Computed values

[HSE06] Al2Ca3Ir6Nb3Zn in F222, No. 22 (remark: doubtful: it includes the strain energy of another functional's geometry): mixing energy relative to CaNbIr2Al and CaNbIr2Zn in the I-4m2 structure = -6.599 meV atom⁻¹